Compound & Space group & System & Theory & ε$_∞$ (AMSET input) \\
\hline
Zr10Co9CuSn2Bi8 & P-4 & temperature: 900, bands: hse06, carriers: electrons, doping: 19 & perturbation theory (r2SCAN) & 19.3 \\
Cu$_3$HgZn$_2$GaSiTe$_8$ & P222 & - & perturbation theory (r2SCAN) & 11.2 \\
Se$_8$S & C2 & - & perturbation theory (r2SCAN) & 7.6 \\
hafnium nickel antimonide Hf$_3$Ni$_3$Sb$_4$ & I-43d & temperature: 300, bands: hse06, carriers: electrons, doping: 19 & perturbation theory (r2SCAN) & 28.1 \\
Te$_8$S & C2 & temperature: 900, bands: hse06, carriers: electrons, doping: 19 & perturbation theory (r2SCAN) & 25.8 \\
HgAsP & Pna2$_1$ & temperature: 600, bands: hse06, carriers: holes, doping: 19 & perturbation theory (r2SCAN) & 12.9 \\
CuHgZnGaTe$_4$ & I-4 & temperature: 900, bands: hse06, carriers: holes, doping: 19 & perturbation theory (r2SCAN) & 11.4 \\
Mo$_4$SiO$_8$ & F-43m & temperature: 900, bands: hse06, carriers: electrons, doping: 19 & perturbation theory (r2SCAN) & 6.7 \\
indium sulfide In$_2$S$_3$ & P3$_1$12 & temperature: 300, bands: hse06, carriers: electrons, doping: 19 & perturbation theory (r2SCAN) & 7.2 \\
barium zirconium nitride BaZrN$_2$ & P4/nmm & temperature: 300, bands: hse06, carriers: electrons, doping: 19 & perturbation theory (r2SCAN) & 6.8 \\
As$_2$Te$_3$ & P2$_1$/c & temperature: 300, bands: hse06, carriers: holes, doping: 19 & perturbation theory (r2SCAN) & 14.9 \\
CuInHfS3 & Cmcm & temperature: 900, bands: hse06, carriers: electrons, doping: 19 & perturbation theory (r2SCAN) & 10.2 \\
intermetallic LiTiPtIn & F-43m & temperature: 600, bands: hse06, carriers: holes, doping: 19 & perturbation theory (r2SCAN) & 19.9 \\
lutetium cobalt telluride LuCoTe & F-43m & temperature: 300, bands: hse06, carriers: holes, doping: 19 & perturbation theory (r2SCAN) & 17.3 \\
Cu$_2$GeO$_3$ & Cmc2$_1$ & temperature: 600, bands: hse06, carriers: holes, doping: 19 & perturbation theory (r2SCAN+U) & 4.1 \\
CuGe$_2$P$_3$ & Cc & temperature: 600, bands: hse06, carriers: electrons, doping: 19 & perturbation theory (r2SCAN) & 15.9 \\